Calculated properties

YMg3Pt2 (Pmc21) by r2SCAN meta-GGA -> NN Mg–Pt separation 2.63 angstrom, NN Y–Pt separation 2.90 angstrom